DFT results

When Mg<sub>2</sub>LaYNi<sub>4</sub>Ga<sub>4</sub> (#12) is calculated with DFT-PBEsol, the V/N is 16.9 Å³ per atom. When Ti<sub>3</sub>MoWAl (#139) is calculated with PET-MAD-S 1.6 (machine-learned potential) (remark: without LO-TO splitting), the highest phonon wavenumber at q = 0 (without LO–TO splitting) is 329 cm-1. We ran DFT-HSE06 on Al3NP2 (P63mc) (at 7.5 GPa) and found that its a is 3.525 Å, its c-axis length is 17.58 Å, its ρ is 2.755 g/cc, its average nearest-neighbour interatomic distance is 2.086 Å, its minimum distance from Al to its nearest neighbors is 1.859 Å and its distance from aluminum to the furthest atom in its first coordination sphere is 2.311 Å. When Li<sub>2</sub>PbGeCl<sub>6</sub> (#146) is calculated with HISS, the minimum optical phonon frequency ω<sub>min</sub> at the Γ point (imaginary modes negative) is 51.40 cm-1. When Mg<sub>3</sub>HgSe<sub>4</sub> (#215) is calculated with MS2, the computed band gap is 1.83 eV. We ran DFT-PBEsol on BeCu<sub>2</sub>SiS<sub>4</sub> (#121) (under biaxial strain of +3% in the (100) plane, other dimensions fixed) (remark: doubtful) and found that its orientationally averaged electronic relative permittivity ε<sub>r</sub>,∞ is 7.480 and its orientationally averaged refractive index in the long-wavelength limit is 2.735. We ran SevenNet-0 (machine-learned potential) on CoZn<sub>2</sub>Al<sub>6</sub> (#189) (remark: doubtful: it relaxed to a cell whose proportions differ from the given one's by over 8%; without LO-TO splitting) and found that its highest phonon wavenumber at q = 0 (without LO–TO splitting) is 261 cm-1. When Be3PbSSe2Te (Cm, no. 8) is calculated with WC, the computed band gap is 1.37 eV. When MgRh<sub>2</sub>PtB (#123) is calculated with DFT-HSE06, the computed band gap is 0.00 eV. We ran PET-MAD-S 1.6 (machine-learned potential) on CdBi<sub>2</sub>SiN<sub>4</sub> (#121) (at 10 GPa) (remark: without LO-TO splitting) and found that its highest phonon wavenumber at q = 0 (without LO–TO splitting) is 802 cm-1. When L12 FePt3 (Pm-3m) is calculated with PBEsol+DMFT (remark: not the ground state), the largest screened d-shell local moment in the paramagnetic phase is 2.922 μ_B and the max. d-shell μ<sub>inst</sub> is 3.058 μ_B. When MnAlSn (#107) is calculated with HISS, the minimum optical phonon frequency ω<sub>min</sub> at the Γ point (imaginary modes negative) is 170.7 cm-1. We ran DFT-PBEsol on Pb4 S1 Se1 Sn2 Te4 (Cm, No. 8) and found that its v<sub>t</sub> (polycrystal) is 1.922 km s⁻¹ and its θ<sub>D</sub> from the mean sound velocity is 203.8 K. We ran DFT-PBEsol on Mg<sub>2</sub>ZnCdPt<sub>2</sub>O<sub>8</sub> (#44) and found that its minimum optical phonon frequency ω<sub>min</sub> at the Γ point (imaginary modes negative) is 107.5 cm-1. When Li<sub>2</sub>BaSiO<sub>4</sub> (#121) is calculated with SevenNet-l3i5 (machine-learned potential), the incompressibility is 78 GPa. When Ba<sub>2</sub>SrRuSe<sub>6</sub> (#148) is calculated with DFT-PBEsol, the minimum optical phonon frequency ω<sub>min</sub> at the Γ point (imaginary modes negative) is -119.2 cm-1. When Al4Te2SeS (R3m) is calculated with HISS, the computed minimum direct band gap is 2.736 eV. We ran DFT-PBEsol on Mo<sub>4</sub>C<sub>3</sub> (#65) and found that its electronic density of states near the Fermi level (within about 0.2 eV) is 0.425 states/eV per atom, its modulus of rigidity (Hill average) is 194.8 GPa, its Young's modulus E in the Hill approximation is 490.4 GPa, its VRH Poisson's ratio is 0.259, its polycrystalline longitudinal elastic wave velocity v<sub>l</sub> is 8.116 km s⁻¹ and its v<sub>t</sub> (polycrystal) is 4.630 km s⁻¹. When TaIrCoAl (#160) is calculated with DFT (LDA) (remark: doubtful: it includes the strain energy of another functional's geometry), the formation energy per atom is -0.57 eV atom⁻¹. When In3Ga2P2Sb3 (R3m) (-1% uniaxial strain along [0001]) is calculated with DFT-HSE06, the V/N is 28.7 Å³ per atom. When MoCu<sub>3</sub>Zn<sub>2</sub> (#123) is calculated with DFT-HSE06, the computed band gap is 0.00 eV. When Rh<sub>2</sub>ZnGe (#225) is calculated with DFT-PBEsol, the computed band gap is 0.00 eV. When La<sub>2</sub>Y<sub>2</sub>O<sub>4</sub>TeSe (#38) ((001) in-plane biaxial strain of -2%) is calculated with DFT-r2SCAN, the ε<sub>s</sub> is 22.0. We ran HISS on BeCdSeTe (#25) (remark: without LO-TO splitting) and found that its highest phonon wavenumber at q = 0 (without LO–TO splitting) is 477 cm-1.